With GGA-PBEsol, we obtain for Ba3Sr3O2Se4 (space group C2, No. 5) a hole eff. mass (directional harmonic avg.) of 0.475 m₀.
With rev-vdW-DF2, we obtain for ordered Hf0.25Zr0.75I2 (space group R3m, No. 160) a hole eff. mass (directional harmonic avg.) of 0.530 m₀.
Calculations on InB4N5 (space group Imm2, No. 44) with r²SCAN yield a hole eff. mass (directional harmonic avg.) of 1.027 m₀.
With GGA-PBEsol, we obtain for TlLiCd3O4 (space group Cm, No. 8) (remark: doubtful) a hole eff. mass (directional harmonic avg.) of 1.012 m₀.
With mBEEF, we obtain for Cs2BaCl2Br2 (space group I4/mmm, No. 139) (remark: doubtful) a hole eff. mass (directional harmonic avg.) of 4.179 m₀.
Calculations on Sr2MgP2 (space group Cmc21, No. 36) with EV93 yield a hole eff. mass (directional harmonic avg.) of 0.663 m₀.
Calculations on ordered Mg0.5Hg0.5O (space group Pmmn, No. 59) with mBJ (remark: doubtful) yield a hole eff. mass (directional harmonic avg.) of 2.140 m₀.
Calculations on Lu3InC6N12 (space group R3, No. 146) with GGA-PBEsol (remark: doubtful: two programs disagree under PBEsol) yield a hole eff. mass (directional harmonic avg.) of 2.870 m₀.
With r²SCAN, we obtain for In2PSb (space group I-42d) a hole eff. mass (directional harmonic avg.) of 0.080 m₀.
Calculations on KNaPb2Br6 (space group R3, No. 146) with GGA-PBEsol yield a hole eff. mass (directional harmonic avg.) of 0.520 m₀, a G_Hill of 5.35 GPa, a Young's modulus (Voigt–Reuss–Hill average) of 14.73 GPa, a C11 of 26.90 GPa and a C12 of 17.41 GPa.
Calculations on TiPdPtTe3Se3 (space group R3, No. 146) with r²SCAN (remark: doubtful: the gap is so narrow that the bands may be inverted) yield a hole eff. mass (directional harmonic avg.) of 0.957 m₀.
Calculations on PbNb2O6 (space group C2/m) with HSE06 (remark: doubtful) yield a hole eff. mass (directional harmonic avg.) of 0.718 m₀.
With vdW-DF3-opt2, we obtain for Ge4RuP4 (space group P1, No. 1) a hole eff. mass (directional harmonic avg.) of 1.116 m₀.
Calculations on AuRhS2 (space group R-3m) with optB88-vdW yield a hole eff. mass (directional harmonic avg.) of 0.973 m₀.
With TASK, we obtain for Ba2PbS3 (space group P-3m1, No. 164) (remark: doubtful) a hole eff. mass (directional harmonic avg.) of 1.073 m₀.
With TASK, we obtain for HfPt2O6 (space group P-31m, No. 162) (remark: doubtful) a hole eff. mass (directional harmonic avg.) of 2.248 m₀.
Calculations on Li3Ag2AuF6 (space group C2/m) with HISS+SOC (remark: doubtful) yield a hole eff. mass (directional harmonic avg.) of 5.947 m₀.
With AM05, we obtain for CuInSiTe4 (space group I-4, No. 82) a hole eff. mass (directional harmonic avg.) of 0.237 m₀.
With GGA-PBEsol, we obtain for Cd5S4Se (space group I-4) a hole eff. mass (directional harmonic avg.) of 0.243 m₀, a G_Hill of 17.17 GPa, a Young's modulus (Voigt–Reuss–Hill average) of 46.97 GPa, a C11 of 77.83 GPa and a C12 of 47.28 GPa.
Calculations on MgLi2SnTe4 (space group I-4) with r²SCAN yield a hole eff. mass (directional harmonic avg.) of 0.461 m₀.
With r2SCAN+rVV10, we obtain for Ge2Bi2S5 (space group P-3m1) a hole eff. mass (directional harmonic avg.) of 0.371 m₀.
With LDA, we obtain for LaFClI (space group R3m) (remark: doubtful) a hole eff. mass (directional harmonic avg.) of 0.837 m₀.
Calculations on NaFeO6Cl (space group P312, No. 149) with SCAN yield a hole eff. mass (directional harmonic avg.) of 1.879 m₀ and a largest local magnetic moment (spin contribution) of 1.629 Bohr magnetons.
With WC, we obtain for CsRbLiBi (space group P21/m) (remark: doubtful) a hole eff. mass (directional harmonic avg.) of 2.040 m₀.
With AM05, we obtain for LiLa2AuO2Se2 (space group P-4m2, No. 115) a hole eff. mass (directional harmonic avg.) of 0.476 m₀.
With r²SCAN, we obtain for B4NAs2Bi (space group I-4, No. 82) a hole eff. mass (directional harmonic avg.) of 0.305 m₀.
With LAK, we obtain for Li2SnSe3 (space group Imm2, No. 44) a hole eff. mass (directional harmonic avg.) of 1.225 m₀.
Calculations on SrMoSe4 (space group I41/a, No. 88) with SOGGA11 yield a hole eff. mass (directional harmonic avg.) of 0.936 m₀.
With HSE06, we obtain for Cu2HgSiS4 (space group I-42m, No. 121) a hole eff. mass (directional harmonic avg.) of 0.544 m₀.
Calculations on Al2Se2S (space group Cm, No. 8) with HSE06+D3(BJ) (remark: doubtful) yield a hole eff. mass (directional harmonic avg.) of 0.555 m₀.
With GGA-PBEsol, we obtain for MgZnRb2F6 (space group Fm-3m) (remark: doubtful) a hole eff. mass (directional harmonic avg.) of 4.920 m₀.
With r²SCAN, we obtain for Ca2Si3GeO10 (space group P-1) (remark: doubtful) a hole eff. mass (directional harmonic avg.) of 2.678 m₀.